First-principles data

Formula & Symmetry & System & Method & Remark & Result \\
\hline
WTlOBr$_4$ & C2/m, No. 12 & neutral vacancy on the oxygen sublattice, 28-atom simulation cell & r2SCAN+rVV10 & - & density of electronic states g(E) within roughly 0.4 eV on either side of the Fermi level 0.578 states/eV per atom \\
TlCrOsO$_6$ (11$\bar{2}$0) surface & P312, No. 149 & thickness t = 5.1 Å & r²SCAN & - & calculated band gap 1.67 eV \\
Al2MnWO8 & Cmmm & (100) surface, 9.3 Å film & r²SCAN & - & surface energy 2.26 J m-2 \\
NiAs-type PtSn & P6$_3$/mmc, No. 194 & iron dopant on a platinum site, substitution level 1/16 & OFR2 & doubtful & total magnetization of the cell 2.133 Bohr magnetons \\
Ba$_2$MgB$_2$S$_6$ (100) surface & C2/m, No. 12 & thickness t = 9.9 Å & HISS+SOC & - & calculated band gap 3.22 eV \\
MoRh (110) surface & P4/mmm, No. 123 & thickness t = 5.8 Å & HSE & doubtful: it includes the strain energy of another functional's geometry & surface energy 3.29 J m-2 \\
AgTl$_3$Te$_2$ & P2$_1$/c, No. 14 & cadmium dopant on a thallium site (12-fold site), substitution level 1/12 & PET-OMat-S (machine-learned potential) & - & substitution energy E$_{sub}$ 0.60 eV \\
ScCo$_4$Au & F$\bar{4}$3m, No. 216 & - & GGA-PBEsol & - & density of electronic states g(E) within roughly 0.4 eV on either side of the Fermi level 1.235 states/eV per atom; spin polarization near the Fermi level -71.44 %; highest spin magnetic moment among all atomic sites 1.472 Bohr magnetons \\
YPd$_2$Zn$_4$ (100) surface & P4$_2$/mnm, No. 136 & thickness t = 7.3 Å & HSE & doubtful: it includes the strain energy of another functional's geometry & surface energy 1.44 J m-2 \\
Sr2PtPd3Si4 & C222 & neutral N interstitial, 30-atom cell, from the pure elements & GGA-PBEsol & - & defect formation enthalpy ΔH$_f$ 0.20 eV \\
InAl$_3$P$_4$ & Pc, No. 7 & lead dopant on an indium site, substitution level 1/4 & r²SCAN & - & a-axis length 7.599 Å; unit cell dimension b 6.857 Å; cell length c 7.573 Å; doped-site bond distance d$_{avg}$, averaged over the 4 nearest neighbours 2.680 Å; volume change per atom 1.124 % \\
MgAg$_2$Sn & P4/mmm, No. 123 & neutral carbon interstitial, 32-atom simulation cell & optB88-vdW & - & density of electronic states g(E) within roughly 0.4 eV on either side of the Fermi level 0.319 states/eV per atom \\
TaNbW$_2$ (110) surface & Fm$\bar{3}$m, No. 225 & thickness t = 4.5 Å & MS1 & - & vacuum work function 4.55 eV \\
Li$_6$NCl$_3$ (11$\bar{2}$0) surface & P$\bar{3}$m1, No. 164 & thickness t = 3.6 Å & HSE & - & CBM depth below vacuum 1.71 eV \\
TiMo$_3$ & - & (010) surface slab, t$_{film}$ ≈ 9 Å, surface ∥ parent {110}_cubic & r²SCAN & - & density of electronic states g(E) within roughly 0.2 eV on either side of the Fermi level 0.928 states/eV per atom \\
RuIrNi2Al4 & R-3m & neutral Al-on-Ir antisite, 32-atom cell & r²SCAN & - & average outward movement of the atoms coordinating the defect site 0.052 Å; largest displacement of a host atom 0.058 Å \\